{"compound": "ScAlO3", "space_group": "P21/m", "method": "MACE-MPA-0 (machine-learned potential)", "formation energy per atom [eV/atom]": -3.4}